Computed values

Q: What does PET-OMat-S (machine-learned potential) give for a freestanding sheet of ordered Mo0.25W0.75S2 (remark: doubtful: the cell and its end members may not have kept one structure)?
A: The ΔE_mix vs. isostructural 2D WS2 and 2D MoS2 is -0.508 meV per atom.

Q: What does optB86b-vdW give for a freestanding sheet of ordered Mo0.5W0.5S2 (remark: doubtful: it includes the strain energy of another functional's geometry)?
A: The ΔE_mix vs. isostructural 2D WS2 and 2D MoS2 is -2.180 meV per atom.

Q: What does PBE give for a freestanding sheet of ordered Mo0.75W0.25S2 (remark: doubtful: the cell and its end members may not have kept one structure)?
A: The ΔE_mix vs. isostructural 2D WS2 and 2D MoS2 is -1.793 meV per atom.